[r²SCAN] GaAlAsSb in Pmm2, (010) surface, film 10.5 angstroms in thickness: calculated E_gap = 0.73 eV
[HSE12s] TaPtS₂Se₂ in Cm, two-dimensional crystal, 1-layer slab: calculated E_gap = 0.00 eV
[rev-vdW-DF2] TaNb₂Al in P4/mmm, (110) surface, film 4.8 angstroms in thickness: calculated E_gap = 0.00 eV
[HSE06] CdIn₄P₄Se in R3m: calculated E_gap = 1.24 eV
[HISS+SOC] Mg₂HfO₄ in C2/m, (100) surface, film 5.3 angstroms in thickness: calculated E_gap = 6.31 eV
[LDA] YScAlInN4 in Cm: calculated E_gap = 1.19 eV
[BEEF-vdW] Mg₄GaSn₅ in P4/mmm: calculated E_gap = 0.00 eV
[M06-SX] AlVO₄ in Fd3̄m (remark: doubtful: the cells may differ in a second way, such as a distortion that only some of them made, so their differences needn't come from the stated change): calculated E_gap = 5.12 eV